rev-vdW-DF2 run on Sb in place of one Ti atom 2.2 Å below the Ti(0001) surface (remark: this method missed its lab check on pure metals; magnetic, but relaxed without spin; reference state: magnetic, but relaxed without spin) finished: segregation energy E_seg with respect to the same type of site at a depth of 4.5 Å (negative if this site is favoured) = 0.46 eV
RPBE on r2SCAN geometries run on Cu in Fm-3m, substitutional P on the Cu site at the maximum of the generalized stacking fault energy (GSFE) curve for 1/6[11-2] slip on the (111) plane (remark: not checked against measurements) finished: segregation energy at the site closest to the fault plane (negative = bound) = -0.117 eV
r2SCAN+rVV10 on rescaled rev-vdW-DF2 geometries run on CoSi(100) slab with one O atom substituted at the Si site 0.6 Å below its Co/Si-terminated surface, O shifts off the site during geometry optimization (remark: the same calculation in rev-vdW-DF2 missed its lab check on pure metals; the slab may have a lower magnetic state) finished: segregation energy E_seg with respect to the same type of site at a depth of 4.4 Å (negative if this site is favoured) = -2.22 eV
r2SCAN (VASP) run on SiC in P63mc, substitutional N on the Si site at the (6,2) double Shockley stacking fault on the (0001) plane, 4H polytype, Zhdanov stacking sequence running towards the silicon face, in the +1 charge state (remark: not checked against measurements; uncertain by about 0.01 eV from the potential step across the fault) finished: energy change on moving the guest from a bulk cubic site on its lower-energy side of the polar fault to the site nearest the fault plane (negative if bound) = 0.109 eV, energy change on moving the guest from a bulk cubic site on its lower-energy side of the polar fault to the lowest-energy site near the fault (negative if bound) = 0.051 eV